First-principles data

KV3Te3 [P-1, No. 2], ion: H, by: interstitial, charge: 0, directions: 1 by r2SCAN+rVV10 (on a learned potential's structures, which DFT didn't relax again where its forces were small, with any size correction from that potential's own relaxations) → neutral H interstitial migration barrier along the lowest-energy path 0.76 eV